When Sc3AlInN5 (space group P2/m) is calculated with LDA (remark: doubtful), the electron band mass is 0.49 m0.

We ran PBE on KNaZn2F6 (space group Fm-3m) and found that its electron band mass is 0.45 m0.

We ran PBE+D3 on an ultrathin sheet of Sn2S3Se (space group Cm) (3-layer-thick film) (remark: doubtful) and found that its electron band mass is 0.36 m0.

We ran PBE+D3(BJ) on a sheet of Bi4Sb2Se3Te6 (space group Cm) (1 layer) and found that its electron band mass is 0.10 m0.

We ran PBE+D3(BJ) on In3GaSe3S (space group Cm) and found that its electron band mass is 0.10 m0.

When In4AlP2As3 (space group Cm) is calculated with r2SCAN, the electron band mass is 0.06 m0.

When an ultrathin sheet of BiInSe3 (space group R3m) (2-layer-thick film) is calculated with LDA (remark: doubtful), the electron band mass is 0.14 m0.

When BaSrHfTiO6 (space group Pmmm) is calculated with revPBE, the electron band mass is 0.64 m0.